First-principles data

Within r2SCAN+rVV10, P4/mmm BaNb4O6(001) on F-43m ZnSe(100), fit 2 (remark: this method failed a lab check: work of separation) is found to have a work of separation of 1.06 J/m².

the ThN(100)/BaHfN2(001) interface was studied in r2SCAN+rVV10 (remark: this method failed a lab check: work of separation), where its work of separation equals 0.762 J/m².

Within r2SCAN+rVV10, the YPd3(111)/RbLuO2(0001) interface (remark: this method failed a lab check: work of separation) is found to have a work of separation of 0.522 J/m².

the LaRu2(111)/body-centered cubic W(111) interface, lattice match 4 was studied in r2SCAN+rVV10, where its work of separation equals 4.16 J/m², its shortest distance across equals 2.48 Å and its contact potential equals -1.29 eV.

the FeCo(110)/SrTiO3(110) interface was studied in r2SCAN+rVV10 (remark: this method failed a lab check: work of separation), where its work of separation equals 1.57 J/m².

P-6m2 WC(10-10) on Fd-3m ZnGa2O4(110) was studied in r2SCAN+rVV10 (remark: this method failed a lab check: work of separation), where its work of separation equals 1.42 J/m².

Fm-3m Pt(100) on P63/mmc Os(10-10), fit 4 was studied in r2SCAN+rVV10, where its work of separation equals 5.69 J/m², its shortest distance across equals 2.57 Å and its contact potential equals 0.608 eV.

Within r2SCAN+rVV10, the TaNi3(010)/Cu3Sn(001) interface is found to have a work of separation of 3.57 J/m², a shortest distance across of 2.30 Å and a contact potential of 0.237 eV.

Within r2SCAN+rVV10, the WB(001)/InSb(110) interface (remark: this method failed a lab check: work of separation) is found to have a work of separation of 1.32 J/m².

Fm-3m CoSi2(111) on Pm-3m LaMg(110), fit 4 was studied in r2SCAN+rVV10, where its work of separation equals 2.98 J/m², its shortest distance across equals 2.50 Å and its contact potential equals 1.90 eV.

Within r2SCAN+rVV10, the In(110)/rock-salt NbN(100) interface, lattice match 2 is found to have a work of separation of 1.15 J/m², a shortest distance across of 2.51 Å and a contact potential of 0.892 eV.

Within r2SCAN+rVV10, Fm-3m Ir(110) on Cmcm SrSn(010), fit 2 is found to have a work of separation of 2.63 J/m², a shortest distance across of 2.71 Å and a contact potential of 2.97 eV.

Within r2SCAN+rVV10, Fm-3m Al(110) on R-3m RbSmO2(10-14), fit 3 (remark: this method failed a lab check: work of separation) is found to have a work of separation of 1.09 J/m².

I41/amd Sn(101) on Pnma Ca2Sn(100) was studied in r2SCAN+rVV10 (remark: this method failed a lab check: work of separation), where its work of separation equals 1.28 J/m².

Within r2SCAN+rVV10, the Ba3Nb2O8(01-12)/Bi2O2S(110) interface is found to have a work of separation of 0.730 J/m², a shortest distance across of 2.34 Å and an interface dipole of -0.579 eV.

the BaO(100)/Sr3As4(110) interface was studied in r2SCAN+rVV10, where its work of separation equals 0.503 J/m², its shortest distance across equals 2.33 Å and its interface dipole equals -1.67 eV.